DFT results

compound & space group & theory & result \\
\hline
C$_3$H$_{12}$Ga$_2$N$_2$Se$_7$ & P2$_1$, No. 4 & r2SCAN+rVV10 & average QTAIM charge of N -1.13 e; average QTAIM charge of H 0.26 e; average QTAIM charge of Ga 1.06 e; average QTAIM charge of C 0.19 e; average QTAIM charge of Se -0.51 e \\
PrNiO$_3$ perovskite & Pnma, No. 62 & r2SCAN+U & Ni site magnetic moment without 4f moments 1.18 μB \\